Simulation summary

According to PBE+D3(BJ), a neutral S vacancy in SnPtS2Se2 (space group P-3m1) (24-atom cell) (remark: doubtful: the average over energy may be far from the value at the Fermi level itself, and can even change the other way) has a mean density of states in a window of roughly ±0.4 eV centred on E_F of 0.143 states/eV per atom.